First-principles data

Formula; Space group; System; Theory; Remark; Result
monoclinic (P21/c) Hf0.5Zr0.5O2 with Fe on 18.8% of the cation sites and compensating vacancies on 4.69% of the O sites; -; stress-free, one quasi-random Hf13Zr13Fe6O61 cell; HSE06 on r2SCAN+rVV10 geometries; "not checked against measurements; an electronic state is unsure"; relative energy (polar Pca2_1 phase = 0) -85.8 meV per formula unit
fluorosilicate glass (SiOF) with 7% F (modelled as Si36F8O68); -; reaction Si-O + H2 → Si-H + H-O of one molecule with one Si-O bond, at one 1.62 Å bond picked for a low transition state, with the attacked Si bonded to 1 F and 3 O, and the leaving O to 2 Si at an angle of 122° to the bond, with the molecule beside it, before it reacts; r2SCAN+rVV10; the glass is a bond-switching model; "q_Bader(attacked Si) 3.27 e; net Bader charge on the departing O -1.62 e; partial charge (Bader) on the attacking H of the molecule 0.01 e; Bader charge q(H) of the transferred atom 0.00 e"
isolated O⁰–Fe⁰ atom pair; -; lowest potential curve found, separated-atom asymptote set to zero; scalar-relativistic r2SCAN; not checked against measurements; "pair interaction energy at an interatomic distance of 0.4 Å 847.8 eV; pair interaction energy at an interatomic distance of 0.45 Å 599.1 eV; pair interaction energy at an interatomic distance of 0.5 Å 419.4 eV; pair interaction energy at an interatomic distance of 0.6 Å 211.5 eV; pair interaction energy at an interatomic distance of 0.7 Å 112.1 eV; pair interaction energy at an interatomic distance of 0.8 Å 62.02 eV"
amorphous indium gallium zinc oxide with an atomic ratio of In:Ga:Zn = 2:1:2; -; "Ga atom (bonded to 5 O; 3.36 Å from the defect) at an O vacancy holding one H (charge +1; as H on metal; the missing O was bonded to 2 In and 2 Zn; nearest metals Zn at 1.8 Å, Zn at 1.9 Å, In at 2.2 Å, In at 2.6 Å and Ga at 3.4 Å)"; HSE06 on r2SCAN geometries; "such values missed their lab check; a learned potential made the glass"; quadrupole interaction constant C_Q of the ⁷¹Ga nucleus -13.4 MHz
first intermediate in the aqueous cleavage of the Hf-O bond of Hf(OH)3-OHf(OH)3 (a cluster model of HfO2) by H2O2 (keeping its O-O bond); -; "3 further explicit waters, etchant at 1 mol/L, a path on which the metal first binds the new group; at this point: with the bond whole and a new group other than water on the metal"; B3LYP-D4/C-PCM; -; internuclear distance of the scissile Hf–O bond to the leaving group 2.148 Å
polar orthorhombic HfO2 (space group 29) with cation-site Lu at 6.25% and compensating O vacancies on 1.56% of the O sublattice; -; (001) film, 0% biaxial strain, Hf30Lu2O63 SQS cell, single domain, axis 1 = long axis, axis 3 ∥ P (fluorite reference); LDA; not checked against measurements; "stiffness coefficient C44 90 GPa; stiffness coefficient C55 91 GPa; stiffness coefficient C66 129 GPa"
(111) face of TiN with NH filling all positions of the missing next nitrogen layer; -; "Cl atom (in Cl3Ti; bonded to Ti; accepting an H bond from N; Cl-Ti 2.43 Å) of the adsorbed product of the step N-H* + TiCl4 → N-TiCl3* + HCl, adsorbate coverage of 1.08 per nm²"; r2SCAN ΔSCF on r2SCAN+rVV10 geometries; "its lab check passed, but had no case like this; an idealized termination; the product may have lower forms"; Cl 2p3/2 binding energy (referenced to the Fermi level, calibrated to one measured line) 197.53 eV
single ruthenium adatom on Mo(110) whose surface layer is a quarter Ge; -; -; transition-state theory on PBEsol with r2SCAN+rVV10's prefactor; "not checked against measurements; the added element's arrangement is assumed; the prefactor is assumed, and may be tenfold off"; "rate constant k_ex(25 °C) per path for exchange with a surface atom 130000 s⁻¹; rate constant k_ex(100 °C) per path for exchange with a surface atom 3.5e+06 s⁻¹; rate constant k_ex(250 °C) per path for exchange with a surface atom 1.5e+08 s⁻¹; rate constant k_ex(400 °C) per path for exchange with a surface atom 1.2e+09 s⁻¹"
the gas-phase reaction WF4Cl2 → WF4Cl + Cl; -; -; CCSD(T)//PBE0-D3(BJ); -; bond dissociation enthalpy (BDE) at 298 K 277.3 kJ/mol
CH2CH2OH/Ir(111) adsorption system; -; -; rev-vdW-DF2; this method missed its lab check; ΔE_form with CH4, H2O and H2 gases as the energy reference 1.15 eV
the reaction Ni(tmeda)Cl2(g) + Si3H8(g) → NiSi2(s) + tmeda(g) + SiCl2(g) + 4 H2(g); -; tmeda: tetramethylethylenediamine; RPBE//rev-vdW-DF2; this method missed its lab check, putting depositions too far uphill; "ΔE_el for the reaction -0.92 eV; Δ_rG at 200 °C, p_i = 1 bar for every gas -3.53 eV; Δ_rG at 300 °C, p_i = 1 bar for every gas -4.00 eV; Δ_rG at 400 °C, p_i = 1 bar for every gas -4.48 eV"
α-SnO; -; complex formed by an Y-for-Sn substitution and a H interstitial defect (Y_Sn–H_i), charge 0, C4v symmetry, local vibrational mode: the 2nd highest of 2, a bend or wag of H across its bond to Y, 2-fold degenerate; HSE06 at r2SCAN's lattice; -; harmonic wavenumber ν̃ 627 1/cm
LaOs2Si2; I4/mmm; -; PBEsol + Boltzmann transport; the same calculation in r2SCAN missed its lab check; "a-axis phonon-limited resistivity at 295 K 24.2 micro-ohm cm; ρ_ph along the c axis at 295 K 10.5 micro-ohm cm; direction-averaged phonon-limited resistivity at 295 K 16.8 micro-ohm cm"
reaction MoH2Cp2(g) + 2 SiHCl3(g) + 2 H2(g) → MoSi2(s) + 2 CpH(g) + 6 HCl(g); -; -; ωB97M-V with measured sublimation enthalpies and rev-vdW-DF2's formation energy of the solid; this method missed its lab check; reaction enthalpy at 298 K 2.78 eV
amorphous InGaZnO4; -; "O atom (bonded to 1 In, 1 Ga and 1 Zn; 3.81 Å from the defect) at an O vacancy holding one H (charge -1; as H on metal; the missing O was bonded to 1 In and 3 Zn; nearest metals In at 1.4 Å, Zn at 2.2 Å, Zn at 2.4 Å, Zn at 3.0 Å and In at 3.2 Å)"; HSE06 on r2SCAN geometries; "such values missed their lab check; a learned potential made the glass; metals trap two of the electrons, and in HSE06 such forms are almost never as stable as charge +1; includes a lasting rearrangement of the glass; the sign means little, as η is near 1"; NQCC C_Q for ¹⁷O 4.51 MHz
clean m-ZrO2(-111); -; intact adsorbed Hf(NEtMe)4, adsorbate coverage of 0.75 per nm²; r2SCAN on r2SCAN+rVV10 geometries; -; ΔVL on adsorption with respect to the adsorbate-free substrate -0.51 eV
H/Si(111) surface, H-covered everywhere but the reaction site; -; reaction Si2H6(g) → Si2H5* + H* (dissociative adsorption) at two neighbouring top atoms (bare Si and bare Si), 1.15 nm² supercell; r2SCAN+rVV10; not checked against measurements; "energy of adsorption before reaction, with negative values for bound states -0.28 eV; E(product) − E(separated reactants) -2.61 eV"
electron-attachment-induced fragmentation of vapor-phase TaO2Br into TaOBr⁻ and neutral O; -; -; PBE0-D3(BJ)//ωB97X-D3(BJ); not checked against measurements; thermodynamic threshold (T = 0 K) 5.04 eV
Ru(EtCp)2 adsorbed on Ge(100)-(2×1), with one Cl on each dimer atom; -; molecularly adsorbed at 0.78 per nm²; r2SCAN+rVV10; the gap nearly closes, so it's sensitive to the cell and method; "minimum nonbonded Ru(ads)···Cl(surf) distance 3.81 Å; largest change in ruthenium-carbon bond length on adsorption 0.019 Å"
second transition state in the aqueous cleavage of the Ge-Ge bond of GeHF2-GeH3 (a cluster model of germanium) by HF; -; "3 further explicit waters, etchant at 1 mol/L, associative path; at this point: Ge-Ge breaks"; ωB97M-V/SMD//B3LYP-D4; the vibrations don't confirm a saddle; "Ge-Ge Wiberg bond order (bond to the leaving group) 0.07; IAO atomic charge at the Ge centre 1.68 e; leaving-germanium IAO charge -0.35 e"
cubic BAs; F-43m, cubic; Cl interstitial defect (Cl_i), Δμ_i = 0 for all elements, relative to the elemental phases; rev-vdW-DF2 with HSE06 band edges; "a lower state may be missing; not checked against measurements"; "defect formation energy with E_F halfway between the VBM and CBM 5.95 eV; favored charge state for the Fermi level at the gap center 0.00 e"
the reaction CHC* → CH* + C* on Al-terminated RuAl(100); -; -; r2SCAN+rVV10//rev-vdW-DF2; not checked against measurements; reaction energy with each species adsorbed separately 0.99 eV
Zr interstitial in a-Ta2N; -; geometry-optimized from the largest cavities, site average; PBEsol on r2SCAN geometries; "not checked against measurements; a learned potential made the glass; the glass settled further at some sites"; solution energy referenced to bulk Zr -0.85 eV
one Bi atom on free-standing monolayer 1T-ZrS2 with one S vacancy in the upper face; -; -; r2SCAN+rVV10; "this method missed its lab check; may not be converged"; "E_bind at the most favourable binding site, free-atom reference, positive when bound 2.61 eV; penetration transition-state energy vs. free atom 1.33 eV; energy change on moving one Bi atom from the bulk to its most stable site -0.06 eV; energy at the through-sheet saddle point with respect to bulk bismuth 3.87 eV; energy at the most stable site relative to an adatom on the pristine sheet -2.16 eV; saddle-point energy for permeation through the sheet, relative to an adatom on the pristine sheet 1.77 eV"
the gas-phase dissociative ionization e⁻ + GeH(OMe) → GeH⁺ + OCH3 + 2 e⁻; -; -; CCSD(T)//ωB97X-D3(BJ); not checked against measurements; thermodynamic threshold (T = 0 K) 11.60 eV
gaseous IrH(CH3O)(acac); -; acac: acetylacetonate; PBE0-D3(BJ)//ωB97X-D3(BJ); -; triplet energy relative to the singlet state 9.1 kJ/mol
CHC(C)O/Rh(211) adsorption system; -; -; rev-vdW-DF2; -; "minimum adsorbate–surface C–Rh distance 1.94 Å; r_max(C–C), adsorbate-internal bonds 1.49 Å; d(C–H) in the adsorbate 1.10 Å; d(C–O) in the adsorbate 1.22 Å"
In on Hf's site near the interface of amorphous HfO2 on amorphous InGaZn4O7; -; 0.7 Å into the amorphous HfO2 from interface 1, at a site bonded to 5 O; TASK; "one site in one model; shallow levels aren't counted"; "q(E_F = E_VBM), a-InGaZn4O7 1 e; most stable charge state when E_F lies at the CBM of a-InGaZn4O7 -1 e"
5-layer stack of WS2 in AbA BcB CaC BcB AbA stacking; -; bottom-up stacking notation, uppercase anions; r2SCAN+rVV10; not checked against measurements; "valence-band maximum (VBM) at Γ vs. vacuum above the slab -5.247 eV; fraction of the VBM state localized on layer 1 from the bottom 4 %; fraction of the VBM state localized on layer 2 from the bottom 24 %; fraction of the VBM state localized on layer 3 from the bottom 43 %; fraction of the VBM state localized on layer 4 from the bottom 24 %; fraction of the VBM state localized on layer 5 from the bottom 4 %"
an isolated pair of neutral C and Sn atoms; -; lowest electronic state found, spin-unrestricted; scalar-relativistic Hartree-Fock; unlike r2SCAN's; net number of unpaired spins at a separation of 1.5 Å 2
Ru(0001) (clean surface); -; "reaction RuO4 → RuO3* + O* at a full inhibitor layer of butyl(dimethylamino)dimethylsilane (bound by SiMe2(nBu)(NMe2) → SiC8H20N* + ½ H2; 1.9 per nm²), surface cell area 1.57 nm²"; optB88-vdW//r2SCAN+rVV10; "not checked against measurements; an unconfirmed saddle; the inhibitors move aside, over an unknown barrier"; "transition-state energy relative to the separated reactants -4.20 eV; transition-state energy difference between the inhibited and uninhibited surfaces (inhibited − uninhibited, each at its best site) 0.36 eV"
otherwise bare InP(001)(2×4) mixed-dimer surface; -; "reaction AsH3(g) + CH3* → AsH2* + CH4(g) (exchange with a surface group; the molecule's H atom bonds to the surface group's C atom, and the rest of the molecule stays on the surface) at a surface In atom, H bonded to a neighbouring P, A = 2.77 nm² per cell"; r2SCAN+rVV10; -; "Bader charge of the reacting In atom at the transition state 0.59 e; Bader charge of the reacting C atom at the transition state -0.38 e; Bader charge of the reacting As atom at the transition state 0.27 e; Bader charge of the reacting H atom at the transition state 0.12 e"